HSE predicts that an Al dopant on a Ge site (Al_Ge) (site 3 of 3) in SnGe₅Te₆ [Pm, monoclinic] (1 in every 10 substituted) has a computed electronic gap between occupied and empty levels of 0.000 eV. r²SCAN predicts that a Ni dopant on a Pd site (Ni_Pd) in PdAl [P2₁3, cubic] (1 in every 16 substituted) has a substitution energy E_sub of 0.77 eV. r²SCAN gives a (001)-cut slab of Sr₂Sn (≈10-Å-thick layer) an E_vac − E_CBM of 2.24 eV. HSE gives a neutral Pt monovacancy (V_Pt) (site 1 of 3) in Y₂Pt₄Al₃Ge [P4̄m2, tetragonal] (30 atoms per supercell, pure elements as reference) (remark: doubtful: it includes the strain energy of another functional's geometry) an E_form of 2.70 eV.